Calculations on NaICl<sub>6</sub> (#148) with DFT (PBEsol) yield a mean NN distance of 2.545 angstrom and an average distance from the Cl site to its first coordination shell of 2.500 angstrom.

With DFT (LDA), we obtain for ordered Mg<sub>0.5</sub>Cd<sub>0.5</sub>Se (#115) (-1.2% biaxial strain in the (001) plane) a total energy per atom referenced to zero strain of 1.070 meV atom⁻¹ and a direction-averaged in-plane stress σ<sub>ip</sub> (positive for tension) of -0.543 GPa.

With hybrid DFT (HSE06), we obtain for NiFe<sub>2</sub>Te<sub>3</sub> (#167) a computed E<sub>g</sub> of 0.0 eV.

With optPBE-vdW, we obtain for WNb<sub>5</sub> (#12) a volume per atom of 18 Å³/atom.

With DFT (LDA), we obtain for ordered HgSn<sub>2</sub>Se<sub>2.5</sub>Te<sub>0.5</sub> (#156) a DOS near E<sub>F</sub> (about ±0.4 eV) of 0.356 states/eV per atom.

With DFT (LDA), we obtain for SnHgSr (#186) (remark: doubtful: it includes the strain energy of another functional's geometry) an E<sub>f</sub> of -0.7 eV/atom.

With MEAM (force field), we obtain for copper (+2% uniaxial strain along [001], other dimensions held) a total energy per atom referenced to zero strain of 2.492 meV atom⁻¹ and a uniaxial stress (tension positive) of 3.337 GPa.

With vdW-DF3-opt1, we obtain for AlZnBO<sub>4</sub> (#82) (+1.6% biaxial strain in the (001) plane, other dimensions held) a total energy per atom referenced to zero strain of 4.976 meV atom⁻¹ and a direction-averaged in-plane stress σ<sub>ip</sub> (positive for tension) of 5.329 GPa.

With DFT (PBEsol), we obtain for ordered GeS<sub>0.2</sub>Se<sub>0.4</sub>Te<sub>0.4</sub> (#160) a computed min. direct gap of 0.352 eV.

Calculations on SrCdCu4O6 (No. 25) with DFT (PBEsol) yield a D<sub>calc</sub> of 6.120 g/cc, a mean NN distance of 1.955 angstrom, an a-axis length of 3.956 angstrom, a b of 10.63 angstrom, a unit-cell parameter c of 3.550 angstrom and an average bond length from Sr to its 8 closest atoms of 2.644 angstrom.

With WC, we obtain for TaNbAsBi (#7) a DOS near E<sub>F</sub> (about ±0.2 eV) of 0.239 states/eV per atom.

Calculations on Si<sub>2</sub>Ge<sub>3</sub>C (#44) (at 10 GPa) with GFN1-xTB (tight binding) (remark: without LO-TO splitting) yield a highest optical phonon frequency at Γ of 578 cm⁻¹.

With DFT (PBEsol), we obtain for sodium ozonide (#4) (at 20 GPa) (remark: doubtful: the cell's symmetry or starting geometry may have kept it from a lower structure) a DOS near E<sub>F</sub> (about ±0.2 eV) of 0.534 states/eV per atom.

With DFT (r2SCAN), we obtain for Lu<sub>2</sub>S (#186) a computed E<sub>g</sub> of 0.0 eV.

Calculations on InAl3AsSb3 (R3m) with hybrid DFT (HSE06) yield an elastic stiffness constant C<sub>13</sub> of 29.97 GPa, an elastic stiffness constant C<sub>33</sub> of 110.1 GPa, an elastic stiffness constant C<sub>44</sub> of 28.46 GPa, a Hill-averaged Poisson ratio of 0.262, a hardness (Vickers, empirical estimate) of 4.835 GPa and a longitudinal sound speed in the polycrystalline material of 4.667 km s⁻¹.

Calculations on Ta<sub>4</sub>W<sub>5</sub> (#12) with EAM (force field) yield a volume per atom of 17 Å³/atom.

With DFT (r2SCAN), we obtain for HfVAl2 (P4/mmm) a ρ(300 K) of 20 μΩ-cm.

Calculations on Ca3Hf2ZrSb6 (Cm) with PET-MAD-S 1.6 (machine-learned potential) yield an E<sub>f</sub> of -0.9 eV/atom.

Calculations on ordered Cd<sub>0.75</sub>Zn<sub>0.25</sub>Se<sub>0.5</sub>Te<sub>0.5</sub> (#156) with Stillinger-Weber (force field) (remark: without LO-TO splitting) yield a highest optical phonon frequency at Γ of 270 cm⁻¹.

With r2SCAN+rVV10, we obtain for rhombohedral graphite (C) (R-3m) (at 4.5 GPa) an a-axis length of 2.449 angstrom, a unit-cell parameter c of 9.300 angstrom, a D<sub>calc</sub> of 2.478 g/cc, a mean NN distance of 1.414 angstrom, a min. C–1NN distance of 1.414 angstrom and a longest C–X distance (X = first-shell neighbor) of 1.414 angstrom. In experiments on C (graphite, rhombohedral (β), R-3m) at ambient pressure, a = 2.46, c = 10.1 Å. In experiments on C (lonsdaleite, P63/mmc) at ambient pressure, the density is 3.51 g/cm³.

With PET-OMAD-S (machine-learned potential), we obtain for Ga4BP4Sb (R3m) (at 9 GPa) a wavenumber of the lowest-lying optical phonon at the Brillouin zone centre (negative if imaginary) of 25.50 cm⁻¹.

With AM05, we obtain for Al<sub>4</sub>GaInP<sub>2</sub>As<sub>4</sub> (#8) (+3% biaxial strain in the (100) plane) a total energy per atom referenced to zero strain of 18.85 meV atom⁻¹ and a direction-averaged in-plane stress σ<sub>ip</sub> (positive for tension) of 4.260 GPa.

With r2SCAN+rVV10+SOC, we obtain for SnPbTe<sub>2</sub> (#59) (remark: doubtful: the gap is so narrow that the bands may be crossed or inverted) a computed E<sub>g</sub> of 0.1 eV.

With DFT (LDA), we obtain for antifluorite dipotassium sulfide (+3% uniaxial strain along [111]) a computed E<sub>g</sub> of 2.1 eV.